First-principles data

When gaseous SbH2(NHtBu)⁺ (doublet, cation of: (tert-butylamido)dihydridoantimony) is calculated with ωB97X-D3(BJ) (remark: the ion is at best metastable), the Hirshfeld charge on the Sb atom is 0.52 e, the Hirshfeld charge on each lone H on the central Sb is 0.00 e, the Hirshfeld charge on the tert-butylamido ligand is 0.49 e, the Hirshfeld spin population on the Sb atom is 0.11, the Hirshfeld spin population on each lone H on the central Sb is 0.04 and the Hirshfeld spin population on the tert-butylamido ligand is 0.83.